DFT results

cubic La₃Sb in No. 221 by r2SCAN+rVV10 → energy of formation -0.75 eV/atom
DyAlO3 in P63/mmc by DFT-r2SCAN → energy of formation -3.55 eV/atom; vs experiment: DyAlO3 (perovskite, Pnma): formation enthalpy = -1794.6 kJ/mol (298 K)
monoclinic Rb₄O(CN₂) in No. 12 by r2SCAN+rVV10 → energy of formation -0.75 eV/atom
tetragonal LaRhP in No. 109 by DFT-r2SCAN → energy of formation -1.39 eV/atom
hexagonal Ti₃Ir₂Ga₃ in No. 189 by DFT-r2SCAN → energy of formation -0.72 eV/atom
orthorhombic Na₂RhH₃ in No. 71 by r2SCAN+rVV10 → energy of formation -0.28 eV/atom
RaAg2Tl in C2/m by DFT-r2SCAN → energy of formation -0.21 eV/atom
monoclinic Li₆BaPd in No. 8 by DFT-r2SCAN → energy of formation -0.12 eV/atom
orthorhombic BaRhH₂ in No. 63 by r2SCAN+rVV10 → energy of formation -0.50 eV/atom
tetragonal Cs₃Ca₂I₇ in No. 139 by r2SCAN+rVV10 → energy of formation -1.82 eV/atom
orthorhombic Sr₂Ca in No. 62 by DFT-HSE06 → energy of formation 0.01 eV/atom
LiCd2BrCl4 in P-3m1 by r2SCAN+D4 → energy of formation -1.51 eV/atom
BaCa2PN in Cc by DFT-r2SCAN → energy of formation -1.10 eV/atom
hexagonal TlYO₂ in No. 194 by DFT-HSE06 → energy of formation -2.39 eV/atom
tetragonal Cs₂PbClF₃ in No. 107 by r2SCAN+rVV10 → energy of formation -2.58 eV/atom
cubic Y₃Al in No. 221 by r2SCAN+rVV10 → energy of formation -0.20 eV/atom
Sr2Pd2GeP in P-6m2 by DFT-PBEsol → energy of formation -0.86 eV/atom
Th2Mo2C3 in C2/m by DFT-r2SCAN → energy of formation -0.39 eV/atom
triclinic Cu₃Mo₂O₉ in No. 2 by DFT-r2SCAN → energy of formation -1.53 eV/atom
tetragonal Li₂Cd₂In in No. 127 by DFT-r2SCAN → energy of formation -0.20 eV/atom
hexagonal YbZnGa in No. 194 by DFT-r2SCAN → energy of formation -0.54 eV/atom
tetragonal YNi₂ in No. 139 by DFT-PBE → energy of formation -0.38 eV/atom
triclinic KMo₂S₄ in No. 2 by DFT-r2SCAN → energy of formation -1.07 eV/atom
orthorhombic ScRhSb in No. 62 by DFT-r2SCAN → energy of formation -0.99 eV/atom